Formula, Symmetry, Method, Bulk modulus [GPa], expt.
tetragonal zircon BVO, -, r²SCAN, 125, BiVO4 (C2/c): bulk modulus 150 GPa
tetragonal Zr2VMnGe2, #115, r²SCAN, 125, -
orthorhombic Cu4AgAl3, #51, r²SCAN, 135, -
hexagonal LaWGe3, #194, r²SCAN, 122, -